First-principles data

C2H6N4Se2 (space group P21/c) by HSE06+D3 -> computed electronic band gap 2.19 eV
rhombohedral Cd7HgS7Se (space group R3m) by PET-OMAD-S (machine-learned potential) -> volume per atom 25.2 Å3/atom
tetragonal BaMg2LaNi (space group P4/mmm) by hybrid DFT (HSE06) (remark: doubtful: it includes the strain energy of another functional's geometry) -> E_form -0.15 eV per atom
tetragonal Mg2Cu2BiSb (space group P-4m2) by DFT-PBEsol (remark: without LO-TO splitting) -> highest optical phonon frequency at Γ 230 1/cm
cubic NaBaZrNbO6 (space group F-43m) by DFT-PBEsol -> wavenumber of the lowest-lying optical phonon at the Brillouin zone centre (negative if imaginary) -60.18 1/cm, average electronic part of the relative permittivity 5.256, n_avg (long-wavelength limit, mean over directions) 2.293, birefringence Δn (n_e − n_o) 0.000
rhombohedral Hg4Be3Se2Te5 (space group R3m) by hybrid DFT (HSE06) (remark: doubtful: it includes the strain energy of another functional's geometry) -> E_form -0.30 eV per atom
trigonal Zr2TiCrS8 (space group P-3m1) by hybrid DFT (HSE06) -> computed electronic band gap 0.00 eV
Nb2Ga3 (space group P-1) by DFT-PBEsol (remark: doubtful: it relaxed to a cell whose proportions differ from the given one's by over 8%) -> density of states N(E) averaged over approximately E_F ± 0.2 eV 0.409 states/eV per atom
cubic IrNi7 (space group Fm-3m) by DFT (r2SCAN) (remark: doubtful) -> volume per atom 11.2 Å3/atom
Hf4NiPd7Zn4 (space group P-43m), on the lattice of Hf4NiPd7Sn4 by DFT-PBEsol -> density of states N(E) averaged over approximately E_F ± 0.4 eV 0.606 states/eV per atom
tetragonal ZrNbV2N4 (space group P4/mmm) by PBEsol+DMFT -> computed electronic band gap 0.00 eV
hexagonal BaCaNH (space group P63mc), uniaxial strain ε = +1.2% along [0001] by DFT (r2SCAN) -> total energy per atom referenced to zero strain 0.361 meV atom⁻¹, axial stress under uniaxial loading (tensile positive) 0.837 GPa